Task: estimate the B2GP-PLYP-D3(BJ)//ωB97X-D3(BJ) result for the gas-phase dissociative electron attachment e⁻ + GeCl2I → GeCl2 + I⁻ (remark: not checked against measurements).
Answer: thermochemical threshold energy at 0 K -2.08 eV